Computed values

ordered In0.4Ga0.6P0.2Sb0.8 (No. 8), neutral In monovacancy (site 1 of 2), 30-atom cell, from the pure elements / SCAN+rVV10 (remark: doubtful: it includes the strain energy of another functional's geometry) / formation enthalpy 1.7 eV
ordered WSSe0.5Te0.5 (No. 156), neutral S monovacancy (site 2 of 4), 36-atom cell, from the pure elements / r2SCAN+rVV10 / formation enthalpy 4.0 eV
ZrTaCo4 (No. 216), Al dopant on a Co site, 1 in 16 / PBEsol+DMFT / largest paramagnetic-state d-shell local moment at long times 0.279 μ_B / max. d-shell μ_inst 1.497 μ_B
CuInSn (No. 166), neutral Cu monovacancy, 24-atom cell, from the pure elements / PET-OMat-S (machine-learned potential) / formation enthalpy 0.3 eV
MgSbSe3 (R-3) / HSE06+D3 / atomic volume 27 Å³ per atom
Sr2AlNbO6 (Fm-3m), Ga substituting for Nb, 1 in 4 / DFT (r2SCAN) (remark: doubtful) / net spin magnetic moment per cell 2 μ_B
CoNi3Al4 (No. 123), Au dopant on a Co site, 1 in 8 / DFT (r2SCAN) / average DOS within approximately ±0.4 eV of the Fermi level 0.381 states/eV per atom / spin polarization P close to the Fermi level -3.59 % / net spin magnetic moment per cell 8.971 μ_B / highest spin magnetic moment among all atomic sites 1.244 μ_B
Fe16Co4Ni11Pt (Fmmm) / DFT (r2SCAN) / a-axis length 10.35 angstrom / b 10.40 angstrom / c-axis length 13.60 angstrom
(110)-oriented Ti2NbCN2 surface (No. 107), 4.3 Å film / HSE12+SOC / theoretical energy band gap 0.0 eV
Ir4Co, (0001) surface slab, about 11 Å thick ({111} on the underlying cubic axes), with Ru for the outermost Ir / hybrid DFT (HSE06) / average DOS within approximately ±0.2 eV of the Fermi level 0.795 states/eV per atom / spin polarization P close to the Fermi level 2.86 % / highest spin magnetic moment among all atomic sites 2.184 μ_B
CuIn2S2Se2 (C2), neutral Se-on-Cu antisite, 35-atom cell / hybrid DFT (HSE06) / average DOS within approximately ±0.4 eV of the Fermi level 0.401 states/eV per atom
MgZrTiO5 (Cm), neutral Ti vacancy (site 2 of 2), 48-atom cell, from the pure elements / hybrid DFT (HSE06) / formation enthalpy 13.0 eV
Sc2RhZn (No. 225) / DFT (r2SCAN) / theoretical energy band gap 0.0 eV
MgZnSn (No. 36), In dopant on a Zn site, 1 in 8 / hybrid DFT (HSE06) / average DOS within approximately ±0.4 eV of the Fermi level 0.250 states/eV per atom
AgGaOS (P21/c), (110) surface, 9.2 Å film / DFT (PBEsol) / specific surface energy 0.3 J/m²
Mn3Co4Ga (I4/mmm) / DFT (r2SCAN) / atomic volume 11 Å³ per atom
YNiP (No. 194), neutral P monovacancy, 36-atom cell, from the pure elements / hybrid DFT (HSE06) (remark: doubtful: it includes the strain energy of another functional's geometry) / formation enthalpy 4.4 eV
(11-20)-oriented PtNi2Si4 surface (No. 166), 7.3 Å film / DFT (LDA) / vacuum work function 5.0 eV
LaRhSn5 (No. 123), Sb dopant on a Sn site (11-fold site), 1 in 20 / r2SCAN+rVV10 (remark: doubtful: the cells may differ in a second way, such as a distortion that only some of them made, so their differences needn't come from the stated change) / average DOS within approximately ±0.4 eV of the Fermi level 0.405 states/eV per atom
CaCo3V4O12 (No. 204) / DFT (r2SCAN) (remark: doubtful) / average DOS within approximately ±0.4 eV of the Fermi level 0.460 states/eV per atom / spin polarization P close to the Fermi level 80.53 %
ordered InTe0.5Se0.5 (No. 164), isolated sheet, 2 layers / HSE06+D3(BJ) / ionisation energy 5.9 eV
PtSnMoS6 (C2) / PBEsol+DMFT / theoretical energy band gap 0.0 eV
MgCu2SiS2Se2 (No. 5), As dopant on a S site, 1 in 8 / DFT (LDA) (remark: doubtful: it includes the strain energy of another functional's geometry) / substitution energy 2.0 eV
FeCuSbAsO6 (No. 146) / DFT (r2SCAN) / net magnetic moment μ 0.3 μB per atom